According to HISS, a germanium dangling bond back-bonded to three germanium atoms near the interface of SiO2 with Ge(001) (1.1 Å into the Ge from interface 2, total charge 0, reaction: Ge• + H2O → Ge-OH + H) (remark: one path at one site in one model; the released atom ends up bonded, not free; a higher saddle may be missing; not checked against measurements) has a ΔE_TS vs. DB⁰ + H2O(g) of 1.52 eV.

According to HISS, a Si dangling bond back-bonded to three O atoms near the SiO2/Si(110) interface (4.3 Å into the amorphous SiO2 from interface 2, total charge 0, reaction: Si• + H2O → Si-OH + H) (remark: one path at one site in one model; an end point may not be fully relaxed; more than one step, with one saddle converged; r2SCAN's zero-point terms may not suit the hybrids; not checked against measurements) has a ΔE_TS vs. DB⁰ + H2O(g) of 0.38 eV.

At the HISS level, a near-interface Ge DB (three O back bonds) in nitrided GeO2 on Ge(001) (5.1 Å into the amorphous GeO2 from interface 1, total charge 0, reaction: Ge• + H2O → Ge-OH + H) (remark: one path at one site in one model; the released atom ends up bonded, not free; an end point may not be fully relaxed; more than one step, with one saddle converged; not checked against measurements) shows a ΔE_TS vs. DB⁰ + H2O(g) of 1.61 eV.

According to r2SCAN+rVV10, a Ga dangling bond (backed by three N) near the interface of SiO2 on GaN(1-100) (0.7 Å into the GaN from interface 2, total charge 0, reaction: Ga• + H2O → Ga-OH + H) (remark: one path at one site in one model; a doubtful saddle; no saddle lies above both ends; not checked against measurements) has a ΔE_TS vs. DB⁰ + H2O(g) of 1.01 eV.